Computed values

Q: What does r2SCAN give for BiNbO4 (bismuth niobate) (Pnna, No. 52)?
A: The ω_max is 882 1/cm, the phonon band centre is 331 1/cm, the θ_D (from mean phonon frequency) is 635 K, the largest phonon band gap is 0 1/cm, the zero-point energy is 61.5 meV per atom and the constant-volume specific heat (Cv, 298 K) is 0.322 J g⁻¹ K⁻¹.

Q: What does r2SCAN give for Y3O3S (R-3, No. 148) (at 600 K)?
A: The ω at 50% κ_ph accumulation (100 nm grains) is 86 1/cm and the ω at 90% κ_ph accumulation (100 nm grains) is 186 1/cm.